Simulation summary

formula, system, theory, remark, mean initial-state P 2p binding-energy shift (relative to the mean line inside the In0.5Ga0.5P) [eV], lowest initial-state P 2p binding-energy shift (relative to the mean line inside the In0.5Ga0.5P) [eV], highest initial-state P 2p binding-energy shift (relative to the mean line inside the In0.5Ga0.5P) [eV]
pseudomorphic In0.5Ga0.5P on GaAs(001), model's 32 P atoms bonded to two Ga and two In in the In0.5Ga0.5P in a stack, PBEsol on HSE06 geometries, atoms' shifts narrowly missed their lab check; one small model of the interface; the alloy is an ordered stand-in, 0.00, 0.00, 0.00